Computed values

## ZrWCoSi₂ (space group I-4m2)
DFT (PBEsol) results
volume per atom: 14.9 A^3/atom

## CoSn₄ (space group Ccce)
MACE-MPA-0 (machine-learned potential) results
volume per atom: 22.6 A^3/atom

## GaAl₂N₃ (space group P31m)
DFT (PBEsol) results
volume per atom: 10.8 A^3/atom

## Ca10LiIn (space group P-1)
DFT (PBEsol) results
volume per atom: 36.6 A^3/atom

## Ga₅PAs₂Sb₂ (space group Cm)
DFT (PBEsol) results
volume per atom: 24.3 A^3/atom

## Ta₂AuAl (space group P4mm)
DFT (PBEsol) results
volume per atom: 16.8 A^3/atom

## CoCu₂Al₄ (space group C2/m)
DFT (r2SCAN) results
volume per atom: 13.2 A^3/atom

## Sc8AsP3Se4 (space group R-3m)
SevenNet-0 (machine-learned potential) results
volume per atom: 20.1 A^3/atom

## InSb2S4F (space group C2/m)
SevenNet-0+D3(BJ) (machine-learned potential) results
volume per atom: 22.0 A^3/atom

## La₄Ga₃Tl (space group Pmm2)
DFT (PBEsol) results
volume per atom: 27.9 A^3/atom

## Ti₃Ru (space group Cmcm)
DFT (PBEsol) results
volume per atom: 15.2 A^3/atom

## MoNiAu₂ (space group P4mm)
PET-OMat-S (machine-learned potential) results
volume per atom: 15.5 A^3/atom

## Hf2Zr7TiZn10 (space group I4mm)
PET-OMat-S (machine-learned potential) results
volume per atom: 18.2 A^3/atom

## HfTiBr₅I (space group Cm)
rVV10 results
remark: doubtful
volume per atom: 30.9 A^3/atom

## Y4CoPd (space group C2/c)
r²SCAN+rVV10 results
volume per atom: 24.7 A^3/atom

## Ag2PdSn (space group P-6m2)
PET-OMAD-S (machine-learned potential) results
volume per atom: 18.1 A^3/atom